{"compound": "GeTc2W(110) slab", "space_group": "Fm-3m, No. 225", "method": "r2SCAN+rVV10", "specific surface energy [J m-2]": 2.7}
{"compound": "La3Tl5(100) slab", "space_group": "Cmcm, No. 63", "method": "DFT (PBE)", "specific surface energy [J m-2]": 0.7}
{"compound": "BiLi2Pt(210) slab", "space_group": "F-43m, No. 216", "method": "r2SCAN+rVV10", "specific surface energy [J m-2]": 0.9}
{"compound": "LaNiSi2(111) slab", "space_group": "Cmcm, No. 63", "system": "no spin", "method": "r2SCAN meta-GGA", "specific surface energy [J m-2]": 1.4}
{"compound": "CaGe2La2Pt(102) slab", "space_group": "P2_1/m, No. 11", "method": "r2SCAN meta-GGA", "specific surface energy [J m-2]": 0.8}
{"compound": "Ba2Pt2Al", "space_group": "Immm", "system": "(001) surface", "method": "DFT (PBE)", "specific surface energy [J m-2]": 0.3}
{"compound": "Au2BaLa(331) slab", "space_group": "Fm-3m, No. 225", "method": "DFT (PBE)", "specific surface energy [J m-2]": 0.5}
{"compound": "HKPd3(210) slab", "space_group": "Pm-3m, No. 221", "method": "r2SCAN+rVV10", "specific surface energy [J m-2]": 0.8}
{"compound": "matlockite (ClFPb)", "system": "(001) face", "method": "r2SCAN+rVV10", "specific surface energy [J m-2]": 0.3}
{"compound": "LaPt(110) slab", "space_group": "Pm-3m, No. 221", "method": "r2SCAN meta-GGA", "specific surface energy [J m-2]": 0.8}
{"compound": "BaSi2Tc4(010) slab", "space_group": "Cmmm, No. 65", "system": "another cut", "method": "DFT (PBE)", "specific surface energy [J m-2]": 0.9}
{"compound": "LiPtInPb", "space_group": "F-43m", "system": "(110) surface", "method": "r2SCAN+rVV10", "specific surface energy [J m-2]": 0.6}
{"compound": "NO2Tl(100) slab", "space_group": "Amm2, No. 38", "method": "r2SCAN+rVV10", "remark": "may be polar", "specific surface energy [J m-2]": 0.6}
{"compound": "rock-salt LaN(210) slab", "method": "r2SCAN+rVV10", "specific surface energy [J m-2]": 1.1}
{"compound": "F3LiPb(100) slab", "space_group": "Amm2, No. 38", "method": "r2SCAN meta-GGA", "specific surface energy [J m-2]": 0.5}
{"compound": "Pt2CuGa", "space_group": "P4/mmm", "system": "(001) surface", "method": "r2SCAN meta-GGA", "specific surface energy [J m-2]": 1.7}